DFT results

Task: estimate the hybrid DFT (HSE06) result for Ti on Hf's site in monoclinic HfO2 (P21/c) (charge +1, spin 1/2, about C1 symmetry, nucleus: O with 3 Hf at 2.03 to 2.15 Å, 2.73 Å from the atom with the most spin).
Answer: isotropic ¹⁷O hyperfine coupling a -6.91 MHz, axial ¹⁷O hyperfine coupling b (A∥ = a + 2b) -6.96 MHz, quadrupole coupling eQVzz/h of ¹⁷O 0.82 MHz, field-gradient asymmetry η 0.57, net spin on the atom (in its Voronoi cell) 0.039 electrons and net s spin on the atom (in its PAW sphere) 0.001 electrons

Task: estimate the DD-PBE0 on HSE06 geometries result for substitutional phosphorus on the oxygen site in alpha-quartz SiO2 (P3221) (charge 0, spin 1/2, about C1 symmetry, nucleus: O with 2 Si at 1.62 Å, 2.99 Å from the atom with the most spin).
Answer: isotropic ¹⁷O hyperfine coupling a -4.33 MHz, axial ¹⁷O hyperfine coupling b (A∥ = a + 2b) -3.17 MHz, quadrupole coupling eQVzz/h of ¹⁷O -5.22 MHz and net spin on the atom (in its Voronoi cell) 0.019 electrons

Q: What does r²SCAN on HSE06 geometries give for C on O's site next to a vacancy of O in alpha-Al2O3 (R-3c) (charge +1, spin 1/2, about C1 symmetry, nucleus: O with 4 Al at 1.87 to 1.98 Å, 2.82 Å from the atom with the most spin) (remark: in a test radical the isotropic part was over 25% off the all-electron value)?
A: The isotropic ¹⁷O hyperfine coupling a is -10.4 MHz and the axial ¹⁷O hyperfine coupling b (A∥ = a + 2b) is -3.23 MHz.